{"formula": "cyclic SiSiSi adsorbed on the Rh(211) surface", "xc": "optB88-vdW//rev-vdW-DF2", "remark": "the same calculation in rev-vdW-DF2 missed its lab check; an adsorbate's atoms are at most weakly bonded to each other; some starts fell apart, so it may be short-lived", "E_form using SiH4 gas and H2 gas as references [eV]": -3.00}
{"formula": "CH3CHCHC(ads) on W(110)", "xc": "r2SCAN+rVV10//rev-vdW-DF2", "remark": "the same calculation in rev-vdW-DF2 missed its lab check", "E_form using CH4 gas and H2 gas as references [eV]": 2.38}
{"formula": "near-interface V_N in a SiO2/Si3N4 stack", "case": "6.2 Å into a-Si3N4 from interface 2, 3 Si neighbors (E_F = E_VBM of a-Si3N4, μ set by N2 molecules)", "xc": "DFT-r2SCAN", "remark": "one site in one model; includes a wider rearrangement of the stack; not converged with the cell's size; not checked against measurements", "formation energy (q = +3) [eV]": 2.95}
{"formula": "CH3NC adsorbed on Al/Co-terminated CoAl(110)", "xc": "rev-vdW-DF2", "remark": "this method missed its lab check", "formation energy relative to CH4(g), NH3(g) and H2(g) [eV]": 1.95}